Computed values

crystal  space group  case  method  remark  result
clean Ge(100)-p(2×2) surface with asymmetric dimers  -  surface Ge atom (bonded to 3 Ge, and to C of the adsorbate; 0.5 Å below the adsorbate-free surface's top heavy atom) beside the adsorbed product of the step MgCp2 → Mg(C5H5)* + C5H5*, θ = 0.78 nm⁻²  HSE06 ΔSCF on r²SCAN+rVV10 geometries  its lab check passed, but had no case like this; a 3p hole stands in for the 3d one; the product may have lower forms  core-level Ge 3d5/2 binding energy (from the vacuum level of the adsorbate-free surface, calibrated to one measured line) 34.24 eV; core-level Ge 3d5/2 binding-energy shift (relative to the substrate's own line) 0.42 eV
ordered Hf₀.₅Zr₀.₅O₂  Pc  tungsten replacing hafnium adjacent to lanthanum replacing zirconium, polar orthorhombic phase, Hf and Zr in alternate (001) planes, charge -3, spin 1, about C1 symmetry, nucleus: O with 1 Hf at 2.02 Å, 1 W at 2.10 Å and 1 La at 2.40 Å, 2.1 Å from the atom with the most spin  r²SCAN on HSE06 geometries  -  net spin on the atom (in its Voronoi cell) 0.086 electrons
α-Ga₂O₃:Zr (R-3c) with Zr_Ga on 6.25% of Ga sites, 2.6×10²¹ cm⁻³  -  regularly spaced neutral dopants, constrained to the pristine r2SCAN cell, no SO coupling  TASK on r²SCAN geometries  the same calculation in HSE06 missed its lab check; dopant states pin the Fermi level, so the carrier count is an estimate  theoretical change in the band gap on doping (between the host-like band edges) 0.239 eV
amorphous HfO₂ with a surface fluorine density of 6.7 nm⁻²  -  C atom (bonded to 3 H and O) of intact adsorbed MeOH, θ = 0.84 nm⁻²  r²SCAN+rVV10  one small patch, and a learned potential made the glass; the surface is metastable, as it has a lower form; a bond of the surface opens  bond length C-H 1.09 Å; bond length C-O 1.44 Å; height above the adsorbate-free surface's top heavy atom 0.5 Å
amorphous indium-zinc oxide (1:2 In:Zn)  -  O atom (bonded to 4 In; 3.65 Å from the defect) at interstitial H (charge -1; as H on metal; nearest metals Zn at 1.6 Å, In at 1.9 Å, Zn at 2.1 Å, Zn at 2.6 Å and Zn at 3.2 Å)  LAK on r²SCAN geometries  such values missed their lab check; a learned potential made the glass; usually not the lowest form at this charge; the sign means little, as η is near 1  quadrupole coupling C_Q of ¹⁷O -0.68 MHz
amorphous phase of In-Ga-Zn-O with 4:1:1 cation stoichiometry  -  In atom (bonded to 5 O; 3.63 Å from the defect) at an O vacancy holding one H (charge +1; as H on metal; the missing O was bonded to 4 In; nearest metals In at 2.1 Å, In at 2.3 Å, In at 2.5 Å, In at 2.6 Å and Ga at 3.3 Å)  LAK on r²SCAN geometries  such values missed their lab check, which had only other elements; a learned potential made the glass; the sign means little, as η is near 1  quadrupole coupling C_Q of ¹¹⁵In 200 MHz
monoclinic zirconia  P2₁/c  gallium replacing zirconium adjacent to fluorine replacing oxygen, charge -1, spin 1/2, on the O site with 3 Zr at a mean 2.09 Å, about C1 symmetry, nucleus: O with 1 Ga at 2.04 Å and 3 Zr at 2.13 to 2.25 Å, 2.04 Å from the atom with the most spin  PBEsol on HSE06 geometries  this charge is never the stable one  isotropic ¹⁷O hyperfine coupling a -45.7 MHz; axial ¹⁷O hyperfine coupling b (A∥ = a + 2b) -3.43 MHz; quadrupole coupling eQVzz/h of ¹⁷O -2.25 MHz; net spin on the atom (in its Voronoi cell) 0.035 electrons
intermetallic CuBe (211) surface  Pm3̄m  Be atom 0.80 Å beneath the outermost atom of a relaxed 1×1 slab, Cu–Be-terminated on both sides, thickness 16.4 Å, interlayer spacing 1.09 Å at the cleavage plane  r2SCAN  -  outward displacement from the bulk site 0.13 Å; lateral displacement from the bulk site 0.10 Å; Bader charge 1.38 e; shortest Be-Cu distance 2.258 Å
InGaZnO₄ (R3m) doped with tungsten to 4.9×10²⁰ atoms/cm³ (4% of the gallium sites)  -  Ga/Zn layer-ordered crystal, charge-neutral dopants repeated periodically, cell at the pristine-host r2SCAN lattice, dopant site 3m, spin-orbit omitted  r2SCAN  not checked against measurements; another form is close in energy, and other methods may prefer it  dopant scattering potential for electrons (rms matrix element times cell volume, between states 0.50 Å⁻¹ apart and 0.80 eV from the band edge) 12 eV Å³
CoSi2  Fm-3m  randomly placed Ir atoms on Co sites, 12.1 per 100 lattice sites, or 36% of the Co sites, atoms at rest, averaged over directions  PBEsol + Kubo-Greenwood  a cell changed shape, which a film might not allow  residual resistivity 44.7 μΩ cm; residual resistivity per defect concentration 3.7 μΩ cm per % of sites
amorphous In-Zn oxide (In:Zn = 2:1)  -  O atom (bonded to 1 In and 2 Zn; to 2 In and 2 Zn without the defect; 2.11 Å from the defect) at an O vacancy holding two H (charge 0; as two H on metals; the missing O was bonded to 1 In and 2 Zn; nearest metals Zn at 2.0 Å, In at 2.1 Å, Zn at 2.3 Å, In at 3.4 Å and In at 3.4 Å)  r2SCAN  such values missed their lab check; a learned potential made the glass  quadrupole coupling C_Q of ¹⁷O 4.54 MHz; field-gradient asymmetry η 0.40
bare (110) surface of InP  -  etch step *In + *PH2 + HF(g) → *In-F + PH3(g) (HF turning PH2 into PH3; once the site has reacted with 2 HF), in-plane cell area of 1.47 nm²  r²SCAN+rVV10  not checked against measurements; a better way to the gas may need less; a higher saddle may lie on the way; the saddle covers only a later part of the step  overall barrier (largest rise from any state to a later one, desorption included) 1.24 eV
SiH3(NMe2) adsorbed on β-Si3N4(10-10) with 4.5 NH2 and 4.5 NH per nm²  -  molecular adsorption, coverage 0.76 nm⁻²  HSE06-D3//r²SCAN+rVV10  not checked against measurements  adsorption energy (negative if bound) -0.62 eV
monoclinic gallium oxide  -  hydrogen interstitial adjacent to nitrogen replacing oxygen, 3-fold Ga-coordinated O site, mean distance 1.87 Å, total magnetic moment 0 μB for q = +2 and 1 μB for q = +1, metastable configuration for q = +1  DD-r²SCAN  one charge is never the lowest (negative U); the pair isn't bound at some charges  transition level above valence band (+2/+1) 1.78 eV; transition level below conduction band (+2/+1) 3.76 eV
OsSi  Pm-3m  free-standing 0.42 nm thick (110) film, 2 atomic layers  r2SCAN  -  relaxed interlayer spacing (layers 1 and 2 from the top) 2.031 Å
6-layer MoS₂ film, AbA–CaC–BcB–CaC–AbA–BcB stacked from the bottom  -  stacking written from the bottom layer up, anion sites capitalized  r²SCAN+rVV10  not checked against measurements  mean electrostatic potential at layer 5's atoms minus layer 4's (from the bottom) -56.4 mV; electron transfer upward from layer 4 to layer 5 1.76 ×10¹² cm⁻²; mean electrostatic potential at layer 6's atoms minus layer 5's (from the bottom) -62.3 mV; electron transfer upward from layer 5 to layer 6 1.77 ×10¹² cm⁻²